compound, symmetry, case, functional, remark, result
BaPd5, P6/mmm, "copper-on-palladium substitution (8-fold site), 1/30 substitution", PET-OMat-S (machine-learned potential), -, substitutional energy 0.13 eV
β-cuprous aluminum tetrachloride, -, "tellurium-on-chlorine substitution (site 1 of 4), 1/16 substitution", r²SCAN, -, cell parameter a 13.20 Å; lattice constant b 7.783 Å; unit-cell parameter c 6.108 Å; mean dopant–neighbour distance over the 2 closest atoms 2.491 Å; relative change in volume per atom 6.161 %
ordered In0.6Ga0.4P0.8Sb0.2, R3m, -, HSE06, doubtful: it includes the strain energy of another functional's geometry, formation energy -0.28 eV per atom
Ga5N2P2As, Imm2, "(100)-oriented surface, slab thickness = 5.5 Å", HISS, -, ionization potential 5.35 eV
ordered CrFe2Al0.25Ga0.75, P-43m, -, optPBE-vdW, doubtful, magnetic moment per atom 0.56 μB/atom
PtAg5, C2/m, -, BEEF-vdW, -, density of states within about 0.4 eV of the Fermi energy 0.317 states/eV per atom
V4NiGa, Cmmm, -, GGA-PBEsol, -, mean atomic volume 12.6 A^3/atom
LaIrZn, P-6m2, "(11-20) surface, 10.8 Å film", GAM, -, surface energy σ 0.89 J/m²
Ba2PtAs2, C2/m, -, WC, -, density of states within about 0.2 eV of the Fermi energy 0.418 states/eV per atom
Sc2SbAsSTe5, -, freestanding sheet, revTPSS, doubtful: it includes the strain energy of another functional's geometry, E_mix (reference: Sc2Sb2STe5 and Sc2As2STe5 sheets of the same type) 7.536 meV/atom
NbCoB2, Pnma, "(010)-oriented surface, slab thickness = 7.9 Å", HISS, -, calculated electronic band gap 0.00 eV
GaAl7As8, Amm2, "neutral Al vacancy (site 2 of 4), 64-atom cell", GGA-PBEsol, "doubtful: the moment doesn't fit the electron count, so bands are partly filled on this k-mesh", net spin magnetisation per cell 1.75 μB; maximum atom-resolved spin moment 0.192 μB
Ni2CuAl3, P4/mmm, "gold-on-copper substitution, 1/4 substitution", HSE06, -, substitutional energy -0.06 eV
ordered Ga0.875Al0.125Sb, Cm, "cadmium-on-gallium substitution (site 5 of 7), 1/21 substitution", HSE06, -, calculated maximum bandgap in the neighbourhood of the Fermi energy 0.599 eV; calculated energy gap between occupied and unoccupied states 0.000 eV
RbK2Bi, P-6m2, "(11-20)-oriented surface, slab thickness = 12.4 Å", HISS+SOC, doubtful: the gap is so narrow that the bands may be crossed or inverted, calculated lowest direct band-gap energy E_dir 0.182 eV
Sr2CoO2Cl2, I4/mmm, -, r2SCAN+rVV10, -, density of states within about 0.4 eV of the Fermi energy 0.100 states/eV per atom; DOS spin polarization near E_F -41.32 %; maximum atom-resolved spin moment 2.413 μB
Ba2Ir2BGe2, C2/m, -, HSE12s, -, calculated electronic band gap 0.00 eV
zinc oxalate (ZnC2O4), P2_1/c, "silver-on-zinc substitution, 1/4 substitution", rVV10, -, net spin magnetisation per cell 1 μB; maximum atom-resolved spin moment 0.447 μB
HfPt4Se10, P-3m1, "neutral selenium vacancy defect (site 1 of 5), 45 atoms/cell", r2SCAN+D3(BJ)-ATM, -, density of states within about 0.4 eV of the Fermi energy 0.177 states/eV per atom
Pd4CuGaAs, P4/mmm, "neutral interstitial helium, supercell size: 28 atoms, reference: pure elements", r²SCAN, -, E_form 1.39 eV
Sr2ScRuO6, R-3, "F substituting for O, 1 in 18", HSE06, not the ground state, calculated maximum bandgap in the neighbourhood of the Fermi energy 0.653 eV; net spin magnetisation per cell 8 μB; maximum atom-resolved spin moment 1.835 μB
Zr2IrCo3, R-3m, "neutral Co vacancy, 24-atom cell", r²SCAN, -, density of states within about 0.4 eV of the Fermi energy 1.155 states/eV per atom
CoNi2Al2, I4/mmm, "(001)-oriented surface, slab thickness = 14.4 Å", LDA, doubtful: it includes the strain energy of another functional's geometry, surface energy σ 2.72 J/m²
ordered Cd0.2Hg0.8Se0.4Te0.6, R3m, "(11-20)-oriented surface, slab thickness = 9.0 Å", HSE12s, "doubtful: the cells may differ in a second way, such as a distortion that only some of them made, so their differences needn't come from the stated change", ionization potential 5.67 eV